DFT results

At the r2SCAN with semicore states level, an O atom (bonded to 1 Ga and 2 Zn at 1.82 to 1.98 Å) in amorphous InGaZnO4 (defect-free, quenched sample 5) (remark: such values missed their lab check; a learned potential made the glass) shows a quadrupole coupling C_Q of ¹⁷O of 5.23 MHz.